{"compound": "hexagonal chromium heminitride", "system": "B_N (site 1 of 2), 11.1% B-doped", "method": "r2SCAN", "remark": "doubtful", "mean density of states in a window of roughly ±0.4 eV centred on EF [states/eV per atom]": 0.622, "spin polarisation near the Fermi level [%]": -27.34, "net spin magnetisation per cell [Bohr magnetons]": 6.421, "maximum atom-resolved spin moment [Bohr magnetons]": 2.366}
{"compound": "LaTa6Sn6", "space_group": "P6/mmm", "system": "neutral Ta vacancy, 26-atom cell, from the pure elements", "method": "PET-OMat-S (machine-learned potential)", "E_f [eV]": 1.71}
{"compound": "ZnNi₇", "space_group": "Fm-3m", "system": "Fe_Ni (next to 12 Ni), substituted fraction x = 1/28", "method": "PBEsol", "mean density of states in a window of roughly ±0.4 eV centred on EF [states/eV per atom]": 1.250, "spin polarisation near the Fermi level [%]": -41.51, "net spin magnetisation per cell [Bohr magnetons]": 15.02, "maximum atom-resolved spin moment [Bohr magnetons]": 2.622}
{"compound": "Ag₂SiTe₃(010) slab", "space_group": "Cc", "system": "thickness t = 6.6 Å", "method": "MS0", "conduction band minimum below the vacuum level [eV]": 5.06}
{"compound": "Al₃RhIr₂Zr₃(10-10) slab", "space_group": "P-62m", "system": "thickness t = 6.1 Å", "method": "HLE17", "WF [eV]": 3.92}
{"compound": "W₂Ba₃O₉", "space_group": "R-3m", "system": "Rb_Ba (site 2 of 2), substituted fraction x = 1/6", "method": "r2SCAN+rVV10", "net spin magnetisation per cell [Bohr magnetons]": 1, "maximum atom-resolved spin moment [Bohr magnetons]": 0.174}
{"compound": "D019 InTi₃(10-10) slab", "system": "thickness t = 5.1 Å", "method": "LDA", "remark": "doubtful: it includes the strain energy of another functional's geometry", "surface energy γ [J/m^2]": 1.84}
{"compound": "thallium cobalt trichloride(10-10) slab", "space_group": "P6₃/mmc", "system": "thickness t = 17.6 Å", "method": "r2SCAN", "average nearest-neighbor distance ⟨dNN⟩ [Å]": 2.607, "slab thickness d between the centres of the outermost atoms [Å]": 15.84, "minimum distance between any two atoms [Å]": 2.398}